Simulation summary

The reaction B-N + HBr → B-Br + H-N of one molecule with one B-N bond in amorphous BN with sp² bonding (in the product state for one representative 1.44 Å B–N bond, attacked B initially coordinated by 3 N, leaving N by 3 B at 110° and 119° to that bond) was studied in r2SCAN+rVV10 (remark: the glass is a bond-switching model), where its Bader charge on the attacked B atom equals 2.06 e, its q_Bader(leaving N) equals -1.92 e, its Bader charge on the Br atom of the molecule equals -0.59 e and its net Bader charge on the transferring H equals 0.42 e.